formula	symmetry	functional	remark	result
ScMgNiZn	F-43m, #216	r²SCAN	-	shortest Mg–Ni bond length 2.75 Å; shortest Sc–Ni bond length 2.75 Å; shortest Sc–Zn bond length 2.75 Å
C14H23NO2	P-1, #2	r²SCAN with spin–orbit coupling	-	SOC-corrected r2SCAN band gap 4.95 eV
Na3PbIn3Br8	R-3m, #166	r²SCAN shifted to the HSE06 gap with spin–orbit coupling	-	real part of the refractive index at 589 nm with the electric field perpendicular to c 2.15; nc(589 nm) 2.19
Sr4F9	I4/mmm, #139	r²SCAN shifted to the HSE06 gap	-	real part of the refractive index at 589 nm with the electric field perpendicular to c 2.10; nc(589 nm) 1.97
Y4NiIn	F-43m, #216	r²SCAN	-	E_form -0.39 eV/atom
Ca3Cd(CO3)4	R32, #155	r²SCAN shifted to the HSE06 gap	-	real part of the refractive index at 589 nm with the electric field perpendicular to c 1.72; nc(589 nm) 1.54
K3Sm2HoTe6	C2/m	r²SCAN+rVV10 shifted to the HSE06 gap	4f levels left out	calculated onset energy in excess of the band gap Eg 0.90 eV; absorption threshold for vertical transitions at α = 10 μm⁻¹ 2.88 eV; absorption coefficient at 589 nm from direct transitions 0.00 per μm; ideal solar cell efficiency for a 0.5 μm thick absorber with direct absorption only 4.7 %
La4Ti5Si4O22	C2/m, #12	r²SCAN+U	-	elastic constant C11 234 GPa; elastic constant C12 112 GPa; elastic constant C13 116 GPa; elastic constant C22 242 GPa; elastic constant C23 91.9 GPa; elastic constant C33 290 GPa
Ca2Pd5As2	P4/mmm, #123	r²SCAN	-	reflectivity for light of wavelength 450 nm 50 %; reflectivity for light of wavelength 550 nm 54 %; reflectivity for light of wavelength 633 nm 57 %; reflectivity for light of wavelength 650 nm 58 %
Y6Ni2Ir	Immm, #71	r²SCAN	-	mean atoms-in-molecules (AIM) charge on Y 1.13 e; mean atoms-in-molecules (AIM) charge on Ni -1.83 e; mean atoms-in-molecules (AIM) charge on Ir -3.14 e
HfNbC	Pmn21, #31	r²SCAN	metallic, and in good metals electrons carry most of the heat	electronic thermal conductivity at 300 K from the Wiedemann–Franz law (PBEsol) 26 W m⁻¹ K⁻¹; B/G ratio 1.91; compressional wave velocity 5.84 km/s; transverse elastic wave velocity vt 3.24 km/s; Debye sound velocity vD 3.61 km/s; Debye characteristic temperature 434 K; glass limit of κ_lat 1.1 W m⁻¹ K⁻¹
Ti4CuZn	P4/mmm	r²SCAN	-	reflection dip wavelength λ_dip 400 nm; dip reflectivity R_dip 45 %